Task: estimate the HSE06 result for monoclinic GaAl2P3 (Cc).
Answer: theoretical VBM–CBM gap 2.3 eV

Task: estimate the HSE06 result for monoclinic La2SnF8 (C2/m).
Answer: theoretical VBM–CBM gap 5.6 eV